According to GGA-PBEsol, GaCuV2 in P4/mmm, #123 has an enthalpy of formation of -0.15 eV atom⁻¹.